Calculated properties

With WC, we obtain for h-BN [P63/mmc] (remark: doubtful) a m$_h$* (harmonic average over directions) of 0.934 m_e. Calculations on TiHfSr$_2$O$_6$ [I4/m, #87] (in the Sr$_2$HfZrO$_6$ lattice) with r²SCAN (remark: doubtful) yield a m$_h$* (harmonic average over directions) of 1.786 m_e. Calculations on Be$_2$Li$_2$SiS [P4mm, #99] with LDA yield a m$_h$* (harmonic average over directions) of 0.564 m_e. With mBJ, we obtain for CaRb$_2$H$_4$ [I4/mmm, #139] ((110) plane strained biaxially by -2%) a m$_h$* (harmonic average over directions) of 2.886 m_e. With r²SCAN, we obtain for YTaO4 [P-4m2] (remark: doubtful) a m$_h$* (harmonic average over directions) of 1.338 m_e. Calculations on GeSiO4 [C2221] (-1% uniaxial strain along [001]) with PBE yield a m$_h$* (harmonic average over directions) of 2.549 m_e. Calculations on AlTaN2O [C2/m] (+2.4% biaxial strain in the (001) plane, other dimensions held) with PBEsol yield a m$_h$* (harmonic average over directions) of 0.844 m_e, an energy relative to the unstrained structure of 19.58 meV atom⁻¹ and an average in-plane stress (tensile positive) of 10.90 GPa. Calculations on TiSnPb$_2$O$_6$ [P4mm, #99] with PBE+U yield a m$_h$* (harmonic average over directions) of 0.647 m_e. Calculations on PbCd2Te3 [Imm2] with PBEsol (remark: doubtful) yield a m$_h$* (harmonic average over directions) of 0.452 m_e. With LDA, we obtain for SnSi$_3$O$_8$ [Fmm2, #42] (at a pressure of 2 GPa) (remark: doubtful) a m$_h$* (harmonic average over directions) of 1.984 m_e. Calculations on Zr$_2$GeO$_6$ [P$\bar{3}$m1, #164] with LAK yield a m$_h$* (harmonic average over directions) of 1.120 m_e. With rev-vdW-DF2, we obtain for SiSn [F-43m] a m$_h$* (harmonic average over directions) of 0.066 m_e. Calculations on a 2D slab of SnPbI$_6$ (+4.8% in-plane biaxial strain) with PBEsol yield a m$_h$* (harmonic average over directions) of 1.578 m_e, an energy relative to the unstrained structure of 9.575 meV atom⁻¹ and an avg. in-plane σ$_{2D}$ (tension > 0) of 0.492 N/m. Calculations on YScSi2O7 [C2] (-0.75% biaxial strain in the (001) plane) with LDA yield a m$_h$* (harmonic average over directions) of 2.433 m_e. Calculations on AlB$_2$N$_3$ [Cmc2$_1$, #36] (+1.6% (010) biaxial strain, out-of-plane dimension fixed) with PBE (remark: doubtful) yield a m$_h$* (harmonic average over directions) of 1.034 m_e. With PBEsol, we obtain for Ge$_3$Si$_3$N$_8$ [R3, #146] ((0001) plane strained biaxially by -4.5%) (remark: doubtful) a m$_h$* (harmonic average over directions) of 1.232 m_e.